DFT results

TiS/diamond (111) Schottky contact by r2SCAN → interfacial energy per unit area (γ_int) 3.17 J m⁻²
largely disordered MgRe/a-HfO₂ interface by r2SCAN (remark: a learned potential made the glass; this method failed its lab check) → effective work function 3.557 eV
NbPb on amorphous HfO2 by r2SCAN (remark: a learned potential made the glass; this method failed a lab check: effective work function on HfO₂) → effective work function 4.316 eV
ZnTe (110) [F4̄3m] covered by Ni₃P (110) [I4̄] by r²SCAN+rVV10 (remark: this method failed a lab check: work of separation) → work of separation per unit area 1.07 J m⁻²
CdSnAs₂ (110) [I4̄2d]/AgGaTe₂ (110) [I4̄2d] interface by r²SCAN+rVV10 with HSE06 band edges (remark: not checked against measurements) → valence band discontinuity ΔEv (positive if higher in the film) 0.02 eV, conduction band discontinuity ΔEc (positive if higher in the film) -0.85 eV
Pb(111) on Al2O3(11−20) (corundum structure) by r²SCAN+rVV10 → film–substrate separation 2.57 Å
Sr₂Ge (010) [Pnma]/SrSi₆N₈ (010) [Imm2] interface by r²SCAN+rVV10 with HSE06 band edges → valence band discontinuity ΔEv (positive if higher in the film) 1.83 eV, conduction band discontinuity ΔEc (positive if higher in the film) -1.82 eV
CdSe (110) [F4̄3m] covered by ZnSnAs₂ (110) [I4̄2d] by r²SCAN+rVV10 → work of separation per unit interface area 1.16 J m⁻², smallest atom-to-atom distance between the two slabs 2.48 Å, interface dipole potential step -0.11 eV
SrZnF₄ (001) [I4₁/a] covered by GaN (112̄0) [P6₃mc] by r²SCAN+rVV10 → work of separation per unit area 1.89 J m⁻², shortest nearest-neighbour distance across the interface 1.92 Å, interface dipole barrier 0.10 eV
F-43m CuI(110) on F-43m CdSe(110) by r²SCAN+rVV10 (remark: not checked against measurements) → valence band discontinuity ΔEv (positive if higher in the film) 1.23 eV, conduction band discontinuity ΔEc (positive if higher in the film) 1.85 eV
Sc/AlN (0001̄) Schottky contact by r²SCAN with HSE06 band edges (remark: this method failed its lab check) → n-type Schottky barrier height 0.87 eV, p-type Schottky barrier height 4.74 eV
H_i at the C49-TiSi₂(131)/Si(111) interface, 1.3×10¹⁴/cm² by HSE06 (remark: an idealized interface; the same calculation in r2SCAN failed its lab check) → segregation energy from bulk Si -1.78 eV, segregation energy referenced to the C49-TiSi₂ interior (negative favours the interface) -1.24 eV, E_seg(from bulk Si) − E_seg(from bulk C49-TiSi₂) -0.54 eV, change in n-type Schottky barrier height (doped − undoped) -0.04 eV